DFT results

r²SCAN-D4//ωB97X-D3(BJ) predicts that the dissociative attachment process e + SnCl2(C2H4) → Cl + SnCl(C2H4)⁻ in the gas phase (remark: not checked against measurements) has a thermochemical threshold energy at 0 K of 2.03 eV. r²SCAN-D4//ωB97X-D3(BJ) predicts that the capture of a free electron by vapor-phase RuCl2(NH2) with dissociation to RuCl2⁻ + NH2 (remark: not checked against measurements) has a thermochemical threshold energy at 0 K of -0.19 eV. r²SCAN-D4//ωB97X-D3(BJ) gives the gas-phase dissociative ionization e⁻ + PO2Cl → POCl + O⁺ + 2 e⁻ (remark: not checked against measurements) a thermochemical threshold energy at 0 K of 18.72 eV. PBE0-D3(BJ)//ωB97X-D3(BJ) gives the gas-phase ion-pair formation e⁻ + InH(NMe2) → In(NMe2)⁺ + H⁻ + e⁻ (remark: not checked against measurements) a thermochemical threshold energy at 0 K of 7.22 eV. PBE0-D3(BJ)//ωB97X-D3(BJ) gives the gas-phase dissociative electron attachment e⁻ + nBuOH → CH3CH2CH2CHOH⁻ + H (parent molecule: 1-butanol) (remark: not checked against measurements) a thermochemical threshold energy at 0 K of 4.13 eV. PBE0-D3(BJ)//ωB97X-D3(BJ) predicts that the gas-phase dissociative electron attachment e⁻ + Hf(NMe2)2(OMe) → Hf(NMe2)2⁻ + OCH3 (remark: not checked against measurements) has a thermochemical threshold energy at 0 K of 4.81 eV. r²SCAN-D4//ωB97X-D3(BJ) predicts that the gas-phase dissociative ionization e⁻ + Ni(CO)2(N2) → Ni(CO)(N2)⁺ + CO + 2 e⁻ (remark: not checked against measurements; the double hybrid and the other functionals disagree) has a thermochemical threshold energy at 0 K of 9.78 eV. CCSD(T)//ωB97X-D3(BJ) predicts that the reaction LaF3(g) + e⁻ → LaF2⁺(g) + F(g) + 2e⁻ (remark: not checked against measurements) has a thermochemical threshold energy at 0 K of 12.29 eV.